Compound	Symmetry	Case	Method	Result
Zr2Si2TeSe	P4mm, no. 99	-	r2SCAN	lattice parameter a 3.631 Å; lattice constant c 9.512 Å
Cu2HgSnSe4	Pmn2_1, no. 31	Sn-site Pb (PbSn), 1 in every 4 substituted	PBEsol	lattice parameter a 8.223 Å; lattice parameter b 7.032 Å; lattice constant c 6.725 Å; average nearest-neighbor distance at the 4-coordinate dopant site 2.709 Å; change in cell volume per atom 0.788 %